[HSE06 ΔSCF on r2SCAN geometries] rutile titanium dioxide (#136), Ga-Mg pair (GaTi–MgTi), charge -3, atom: O with 1 Ti at 1.79 Å, 1 Ga at 1.93 Å and 1 Mg at 2.02 Å, 1.9 Å from the defect (remark: such values missed their lab check): O 1s core-electron binding energy shift (ΔCEBE) relative to the pristine lattice = -0.31 eV
[r2SCAN+rVV10] antipolar orthorhombic (Pbca) ZrO2 with S on 6.25% of the anion sites, stress-free, Zr32O60S4 cell: volume per cation site = 34.87 Å3